{"formula": "the reaction W(C6H6)2(g) + 2 SiCl4(g) + 4 H2(g) → WSi2(s) + 2 C6H6(g) + 8 HCl(g)", "xc": "optB88-vdW//rev-vdW-DF2", "remark": "this method missed its lab check, putting depositions too far uphill", "electronic contribution to the reaction energy [eV]": 2.95, "ΔrG at 200 °C, pi = 1 bar for every gas [eV]": 0.67, "ΔrG at 300 °C, pi = 1 bar for every gas [eV]": 0.19, "ΔrG at 400 °C, pi = 1 bar for every gas [eV]": -0.29}
{"formula": "gas-phase reaction ZnCl(NHMe) → ZnHCl + HN=CH2", "xc": "PBE0-D3(BJ)", "remark": "not checked against measurements", "heat of reaction at 298 K (ΔH, negative if exothermic) [kJ/mol]": 114.8, "entropy change of the reaction at 298 K and 1 bar [J/(mol K)]": 132}
{"formula": "elementary step Ir(CF3C(O)CC(CF3)O)(CO)2* → Ir(CO)2* + CF3C(O)CC(CF3)O* over the Ir(211) slab", "xc": "rev-vdW-DF2", "remark": "this method missed its lab check", "reaction barrier measured from the adsorbed reactant [eV]": 0.14}
{"formula": "B4 zinc monoxide", "case": "defect pair of a Li-on-Zn substitution and an O vacancy defect, charge +1, atom: Li with 3 O at 1.87 to 1.88 Å, part of the defect", "xc": "r²SCAN ΔSCF", "remark": "such values missed their lab check, which had only other elements", "Li 1s XPS chemical shift vs. Li on the Zn site (q = -1) [eV]": 1.26, "Li 1s BE shift due to initial-state effects, relative to the Li-on-Zn defect at q = -1 [eV]": 1.25, "final-state contribution to the Li 1s core-level shift relative to Li on the Zn site in charge state -1 [eV]": 0.01}